Simulation summary

r2SCAN+rVV10 run on tetragonal Sc₂SnS₄ (P4/mmm), N(S) (next to 4 Sc and 2 Sn), 25% N-doped finished: D(E) averaged from about 0.4 eV below to about 0.4 eV above E_F = 0.112 states/eV per atom
DFT (r2SCAN) run on tetragonal SrVCoP₂ (100) (I-4m2), 3.8 Å thin film (remark: doubtful: it includes the strain energy of another functional's geometry) finished: surface formation energy = 1.19 J/m²
r2SCAN+rVV10 run on cubic Ni₃In₇ (Im-3m), neutral V(In) (4-fold site), supercell size: 40 atoms finished: D(E) averaged from about 0.4 eV below to about 0.4 eV above E_F = 0.355 states/eV per atom
DFT (r2SCAN) run on SrScAgSSe2 (Cmcm) finished: computed maximum gap around the Fermi energy = 1.243 eV, computed E_gap (HOMO-LUMO) = 1.243 eV
optB88-vdW run on trigonal Zr₃CuAl₃Si₂ (P31m), In(Al), substitution level 1/9 (remark: doubtful: it includes the strain energy of another functional's geometry) finished: substitutional energy = 1.19 eV
DFT (LDA) run on Sn2SiGe3 (I-4m2), (100) surface, 8.4 Å film, hydrogen-capped finished: computed minimum direct band gap = 0.540 eV
hybrid DFT (HSE06) run on orthorhombic MgCd₂SSe₂ (010) (Cmc2₁), 7.3 Å thin film finished: computed minimum direct band gap = 2.787 eV
MEAM (force field) run on tetragonal FeCo₃ (100) (I4/mmm), 3.5 Å thin film finished: surface formation energy = 2.07 J/m²